Simulation summary

[one-shot HSE06 on r2SCAN+rVV10 orbitals and geometries] freestanding 6-cation-layer (100) slab cleaved from bulk C2/m β-Ga2O3, orientation referred to a 12.2 Å × 3.0 Å × 5.8 Å cell, 2×1 periodic cell, after adsorption of 1 H2O per 35 Å² on each face (remark: not checked against measurements): energy relative to the bulk β (C2/m) phase and free H2O at 0 K = 58.1 meV per cation